Within DFT-r2SCAN, Ca4In3Sn [P4/mmm] is found to have an occupation n_5s per In atom of 1.6, an occupied In 5s band center relative to the Fermi level of -5.33 eV, an occupation n_5p per In atom of 2.7, an occupied In 5p band center relative to the Fermi level of -1.65 eV, an occupation n_5s per Sn atom of 1.7 and an occupied Sn 5s band center relative to the Fermi level of -7.31 eV.